Computed values

We ran rev-vdW-DF2 on CCCHCC* on Al-terminated θ-CuAl$_2$(001) and found that its d(C_ads–Al_surf), shortest is 2.02 angstrom, its longest intra-adsorbate C-C bond length is 1.38 angstrom and its d(C–H) in the adsorbate is 1.09 angstrom.
We ran rev-vdW-DF2 on chd adsorbed on Al-terminated RuAl(100) precovered with 9.3 Al per nm² (1.07 nm² cell, chd: 1,3-cyclohexadiene) and found that its d(C_ads–Al_surf), shortest is 2.08 angstrom and its longest intra-adsorbate C-C bond length is 1.55 angstrom.
When COH on the mixed aluminum/scandium-terminated Al$_3$Sc (111) surface is calculated with rev-vdW-DF2, the d(C_ads–Al_surf), shortest is 1.98 angstrom, the d(C_ads–Sc_surf), shortest is 2.25 angstrom, the d(O_ads–Sc_surf), shortest is 2.24 angstrom, the d(C–O) in the adsorbate is 1.44 angstrom and the d(O–H) in the adsorbate is 0.98 angstrom.